DFT results

- the bcc Mo(001) / Ru-terminated CsCl-type RuAl(001) junction, listed from the bottom up, strained by up to 2.8%, close-packed rows parallel: RPBE (remark: the same calculation in r2SCAN missed its lab check; an idealized interface) work of adhesion of RuAl on Mo 6.20 J/m²
- bare monoclinic HfO2(-111), ordered monolayer of the sulfonic acid C10H5F17O3S (R-SO3H → RSO3* + H*, R = 1H,1H,2H,2H-perfluorodecyl, H* on a surface anion), 2.29 molecules per nm², 1 per cell: rev-vdW-DF2 (remark: not checked against measurements) energy change per molecule on reaction of the gas with the uncoated surface (negative if energy is released) -3.73 eV, area-normalized reaction energy with respect to the uncoated substrate and the vapor (negative values favorable) -8.5 eV/nm²
- the reaction TaI5* + SiI3* → TaI4* + SiI4* on Si-terminated TaSi2(10-12): harmonic transition-state theory on rev-vdW-DF2 (remark: this method missed its lab check on barriers; close to its periodic image, so may depend on the cell's size; a lower path, on which other bonds change too, may exist; the barrier may be far too high, as the path may not begin at the reactant's lowest pose; further bonds break past the saddle) log10 of the forward rate constant in site⁻¹ s⁻¹ at 200 °C and unit coverages 3.5, log10 of the forward rate constant in site⁻¹ s⁻¹ at 300 °C and unit coverages 5.1, log10 of the forward rate constant in site⁻¹ s⁻¹ at 400 °C and unit coverages 6.3, log10 of the reverse rate constant in s⁻¹ at 300 °C, per site at unit coverages 8.3
- (N2)_i in a-InGaO (In:Ga = 1:5), at a site beside a void where it rests at charge 0 as an N2 molecule, with N bonded to no metal, and N bonded to no metal, Fermi level at the conduction band minimum, against N2 gas: HSE06 (relaxed in HSE06) (remark: a learned potential made the glass; not checked against measurements; without dispersion; one site in one model) energy of formation for charge state 0 1.48 eV
- Ir(CH2CHCH2)3* → Ir(CH2CHCH2)2(CH2CHCH)* + H* on Ir(211): harmonic transition-state theory on rev-vdW-DF2 (remark: this method missed its lab check on barriers) lg(k_fwd/s⁻¹) at 200 °C 12.4, lg(k_fwd/s⁻¹) at 300 °C 12.5, lg(k_fwd/s⁻¹) at 400 °C 12.7, log10 of the reverse rate constant in s⁻¹ at 300 °C, per site at unit coverages 4.3, log10 of the reactive sticking coefficient at 300 °C 0.0
- amorphous Si3N4 film surface with NH2 and NH site densities of 4.3 and 4.3 nm⁻², respectively, Mo(CO)6 adsorbed on a full inhibitor layer of butanoic acid (bound by nPrCOOH + NH2* → C4H7O2* + NH3; 4.3 per nm²), less one molecule per cell,, 1.16 nm² cell: rev-vdW-DF2//r2SCAN+rVV10 (remark: not checked against measurements; one patch of a glass that a learned potential made; the slab has a lower form) non-dissociative adsorption energy (negative if bound) -0.54 eV
- charge-compensated Y/Si co-doped polar orthorhombic HfO2 (Pca2_1) with Y on 12.5% and Si on 6.25% of cation sites and vacancies on 3.12% of O sites, stress-free, one quasi-random Hf26Y4Si2O62 cell: r2SCAN+rVV10 (remark: not checked against measurements; the polar phase is strongly distorted) average high-frequency dielectric constant ε_∞ 4.46
- bcc Mo Σ17 (1 -5 5)/(-7 -1 1) asymmetric grain boundary (61.9°) with interstitial C, site ranked 48 of 64 from the most stable by a learned potential, 0.71 solute atoms per nm²: r2SCAN + Landauer transport (remark: this method missed its lab check on pure metals' clean boundaries) increase in resistance-area product over the clean boundary 0.057 fΩ m², ASR (area-specific resistance) 1.01 fΩ m², mean probability of electron backscattering into the (1 -5 5) grain for incidence from that grain 53.5 %, mean probability of electron backscattering into the (-7 -1 1) grain for incidence from that grain 56.1 %, specific Landauer conductance (per unit area) 0.5434 ×10¹⁵ S/m²
- α-Al2O3, lanthanum incorporated on the aluminum sublattice, charge +1, spin 1/2, about C1 symmetry, nucleus: O with 3 Al at 1.86 to 1.95 Å, 1 O at 2.08 Å and 1 La at 2.22 Å, 2.08 Å from the atom with the most spin: r2SCAN on HSE06 geometries (remark: in a test radical the isotropic part was over 25% off the all-electron value) ¹⁷O A_iso -82.4 MHz, ¹⁷O dipolar hyperfine coupling T (A∥ = a_iso + 2T) -61.0 MHz
- short-circuited TiN(111)/Al0.67Sc0.33N(0001)/TiN(111) capacitor with a wurtzite film and Ti-terminated electrodes, 8 cation planes thick, ordered alloy with zigzag chains of the rarer cation, at -2% biaxial strain, rock-salt TiN strained to fit the film, abrupt single-domain model: LDA on r2SCAN+rVV10 geometries (remark: not checked against measurements; the electrode is strained by up to 7.5%) out-of-plane internal field E_int in the film (positive if parallel to the polarization) 5.9 MV/cm
- DB_Si (Ge2O back-bond configuration) near the Si0.75Ge0.25(001)/SiO2/HfO2 interface (Si0.75Ge0.25 at the in-plane lattice constant of Si), 0.4 Å into the Si0.75Ge0.25 from interface 4, the lower (001) face of Si0.75Ge0.25 against SiO2, total charge 0, reaction: Si-F + H2O → Si-OH + HF: r2SCAN + transition-state theory with a kT/h prefactor (remark: one path at one site in one model; not checked against measurements) order of magnitude, log10(k/s⁻¹), of the forward rate with zero-point vibrational energy correction at 125 °C -16.9, order of magnitude, log10(k/s⁻¹), of the forward rate with zero-point vibrational energy correction at 400 °C -4.5, log10(k_reverse [s⁻¹]) at 125 °C, incl. ZPE 8.9, log10(k_reverse [s⁻¹]) at 400 °C, incl. ZPE 10.8
- Si(110), with one H on each top Si atom, etch step (*Si)(*SiH)2SiH + NH3(g) → (*SiH)2SiH(NH2) + *SiH (NH3 breaking the Si-Si back bond), 1.25 nm² cell: transition-state theory on HSE06-D3(BJ)//r2SCAN+rVV10 with a ωB97M-V cluster correction (remark: r2SCAN+rVV10 missed its lab check on barriers) log₁₀ of the barrier-crossing rate (s⁻¹ per free site) from the gas phase at 25 °C and 1 Torr -16.2, log₁₀ of the barrier-crossing rate (s⁻¹ per free site) from the gas phase at 250 °C and 1 Torr -8.3, log₁₀ of the barrier-crossing rate (s⁻¹ per free site) from the gas phase at 600 °C and 1 Torr -3.9, log base 10 of the per-second reaction rate constant of the adsorbed species at 25 °C -10.7
- cyclic fragment cyclo[C(CH2CH3)CH2CH2CHCH] on Ni-terminated δ-Ni2Si(100), indexed with b < a < c: optB88-vdW//rev-vdW-DF2 (remark: the same calculation in rev-vdW-DF2 missed its lab check) formation energy ΔE_f with respect to gaseous CH4 and H2 4.89 eV
- InGaZnO4 with an amorphous structure, In atom (bonded to 6 O; 2.76 Å from the defect) at an O vacancy (charge 0; the missing O was bonded to 3 In and 1 Ga; nearest metals In at 1.5 Å, In at 2.1 Å, Ga at 2.5 Å, In at 2.8 Å and Ga at 3.5 Å): HSE06 on r2SCAN geometries (remark: such values missed their lab check, which had only other elements; a learned potential made the glass) indium-115 quadrupolar coupling C_Q 247 MHz
- RuSi (#221), chlorine trapped by the silicon vacancy, Cl next to 8 Ru and 6 Si, including the vacancy's formation, Cl taken from HCl with release of H2, removed Si referred to the pure element: r2SCAN+rVV10 on rescaled r2SCAN geometries (remark: not checked against measurements) E_sol (no ZPE) 5.01 eV, solution energy including r2SCAN zero-point energy 5.00 eV
- gaseous SbCl2(OH2), name: aquadichloroantimony: ωB97M-V//ωB97X-D3(BJ) (remark: not checked against measurements; a ground state's spin is unsure) AEA to a weakly bound anionic complex of fragments 2.08 eV
- pristine Ru(0001), surface Ru atom (bonded to 9 Ru, and to Ni of the adsorbate; level with the adsorbate-free surface's top heavy atom) beside the adsorbed product of the step Ni(CO)4 → Ni(CO)3* + CO*, coverage 0.99 per nm²: r2SCAN ΔSCF on r2SCAN+rVV10 geometries (remark: its lab check passed, but had no case like this; the product may have lower forms) E_B(Ru 3d5/2) (E_F = 0, calibrated to one experimental line) 279.77 eV, Ru 3d5/2 CLS relative to the substrate component -0.23 eV, Ru 3d5/2 core-level shift excluding final-state screening, relative to the same line of the substrate -0.16 eV, final-state contribution to the Ru 3d5/2 core-level shift relative to the substrate peak -0.07 eV
- one Br atom on free-standing monolayer h-BN with a divacancy: HSE06-D3(BJ) on r2SCAN+rVV10 geometries (remark: barely checked against measurements) adsorption energy at the most favorable site (isolated-atom reference, positive if exothermic) 3.72 eV, energy relative to ½ Br2 (at its deepest site) -2.57 eV, energy relative to an adatom on the pristine sheet (at its deepest site) -3.29 eV
- bixbyite In2O3 (Ia-3), vanadium (V, which isn't a vacancy) on In's site, on the 24d site with 6 O neighbours at a mean 2.19 Å: r2SCAN with HSE06 band edges + a polaron self-interaction correction (remark: such peaks were too low in GaN; this method missed its lab check on levels) luminescence band maximum for radiative capture of a hole by the defect with charge +1 1.02 eV
- β-Ga2O3 (#12), fluorine incorporated on the oxygen sublattice neighboring a gallium-site vacancy, in its lowest form at each charge: hybrid DFT (HSE06) (remark: not checked against measurements) defect relaxation volume in charge state -2 at E_F = E_VBM -0.3 Å3, relaxation volume (charge state -2, electron reservoir at the CBM) -15.2 Å3, biaxial strain coefficient of the formation energy ((001) plane, tensile strain positive) in charge state -2, Fermi energy at the valence-band maximum 162 meV/%, formation energy change per unit tensile strain under [100] uniaxial stress, q = -2, E_F at the valence band maximum -58 meV/%
- vacancy-compensated Mg-doped Pca2₁ HfO2, Mg on 3.12% of cation sites and vacancies on 1.56% of O sites, (001) film at -1% biaxial strain, one quasi-random Hf31MgO63 cell, uniform polarization reversal with oxygen crossing the cation planes, through Pbcm: r2SCAN+rVV10 (remark: not checked against measurements) energy barrier for polarization reversal 160.1 meV per formula unit, energy of the switched state relative to the initial state, with the dopant sites unchanged -0.1 meV per formula unit, half the switched polarization along c 66.2 μC cm⁻²
- an isolated pair of neutral Si and Pt atoms, lowest electronic state found, head-on collision, by centre-of-mass energy: scalar-relativistic ωB97M-V (remark: not checked against measurements; lacks spin-orbit coupling, which matters here) apsis of the collision at 1 eV 1.604 Å, apsis of the collision at 3 eV 1.556 Å, apsis of the collision at 10 eV 1.442 Å, apsis of the collision at 30 eV 1.272 Å, apsis of the collision at 100 eV 1.038 Å, apsis of the collision at 300 eV 0.809 Å
- gas-phase reaction Li(OEt) → Li(OH) + C2H4: CCSD(T)//PBE0-D3(BJ) (remark: not checked against measurements) enthalpy change of the reaction at 298 K 52.1 kJ/mol
- SiH2Br2 on clean Cu(111), coverage 1.14 per nm², intact: rev-vdW-DF2 (remark: the same calculation in r2SCAN+rVV10 missed its lab check; at best metastable, as a reacted form is lower in r2SCAN+rVV10) electronic adsorption energy ΔE_ads, exothermic negative -0.58 eV
- gaseous 1-dimethylamino-2-methyl-2-propanol (Hdmamp), C atom (bonded to O and 3 C), isolated molecule: RPBE ΔSCF on r2SCAN+rVV10 geometries C 1s core ionization energy (vacuum-level reference, calibrated using one measured peak) 291.71 eV, C 1s binding energy shift relative to C bonded to 4 H in gas-phase CH4 0.87 eV
- In-substituted AlN in the zinc blende structure, with an In cation site fraction of 8.33%, stress-free, one quasi-random Al44In4N48 cell: HSE06 on r2SCAN+rVV10 geometries (remark: not checked against measurements) valence-band-edge shift from the wurtzite phase, referenced to the anions -0.16 eV, LUMO level relative to the wurtzite phase's LUMO, aligned at the anions -0.38 eV
- the gas-phase reaction BiH2(SiH3) → BiH + SiH4: CCSD(T)//PBE0-D3(BJ) (remark: not checked against measurements; spin-orbit coupling is treated only roughly) enthalpy change of the reaction at 298 K 35.7 kJ/mol
- the gas-phase ion-pair formation e⁻ + ZrMe(OMe) → ZrMe⁺ + OCH3⁻ + e⁻: r2SCAN-D4//ωB97X-D3(BJ) (remark: not checked against measurements; a ground state's spin is unsure) thermochemical threshold at 0 K 9.66 eV
- non-crystalline In–Ga–Zn oxide with [In]:[Ga]:[Zn] = 3:1:2, O atom (bonded to 2 In and 2 Zn; to 1 In and 2 Zn without the defect; 2.87 Å from the defect) at an O vacancy (charge +2; the missing O was bonded to 1 In, 1 Ga and 2 Zn; nearest metals Zn at 2.3 Å, In at 2.7 Å, Zn at 2.7 Å, Ga at 2.9 Å and Ga at 3.3 Å): DFT (r2SCAN) (remark: not checked against measurements; a learned potential made the glass; without the cell's charged background, about 0.2 eV higher per unit of positive charge; with the core hole its sign may differ) initial-state O 1s binding energy relative to the average for oxygen in the defect-free film -0.60 eV, O 1s BE shift (initial state only, same atom, defective minus pristine) 0.16 eV
- amorphous In-Ga-Zn oxide (In:Ga:Zn = 5:1:3), Zn atom (neighbours O at 2.02, 2.03, 2.10, 2.16 and 2.42 Å; H at 1.74 Å; nearest metal Zn at 2.98 Å; 1.74 Å from the defect) at interstitial H (charge 0; as H on metal; nearest metals Zn at 1.7 Å, In at 2.7 Å, In at 2.9 Å, Zn at 2.9 Å and In at 3.5 Å): DFT (r2SCAN) (remark: a learned potential made the glass; the structure isn't a minimum in HSE06; the isotropic part lacks core polarization; this form is never the stable one in HSE06) isotropic ⁶⁷Zn hyperfine coupling constant -10.4 MHz, smallest-magnitude principal value of the ⁶⁷Zn hyperfine tensor 9.1 MHz, intermediate-magnitude principal component of the zinc-67 hyperfine interaction -13.2 MHz, ⁶⁷Zn HFC tensor principal value of greatest magnitude -27.2 MHz
- vacancy-compensated Er-doped Pca2₁ HfO2, Er on 12.5% of cation sites and vacancies on 3.12% of O sites, stress-free, one quasi-random Hf28Er4O62 cell, uniform polarization reversal with oxygen crossing the cation planes, through Pbcm: HSE06 on r2SCAN+rVV10 geometries (remark: not checked against measurements) energy barrier for polarization reversal 204.4 meV per formula unit
- pristine Co(0001), ordered monolayer of the phosphonic acid C8H19O3P (R-PO(OH)2 → RPO3* + H2, R = octyl), 3.81 molecules per nm², 1 per cell: r2SCAN+rVV10 on rev-vdW-DF2 geometries (remark: not checked against measurements) energy change per molecule on reaction of the gas with the uncoated surface (negative if energy is released) -1.60 eV, WF of the uncoated surface 5.11 eV